formula  symmetry  theory  result
Zr3InB  Pm-3m  r2SCAN  magnetic moment per atom 0.00 μB/atom
BaCs2F4  Cmmm  HSE06  computed band-gap energy 7.17 eV
PdSrSb  P-6m2  r2SCAN  r2SCAN resistivity of a square wire of width 8 nm at 300 K 25.8 micro-ohm cm
Th2SrBaN4  R-3m  HSE06  computed minimum direct band gap 1.22 eV; bandgap calculated with spin–orbit coupling (SOC) 0.94 eV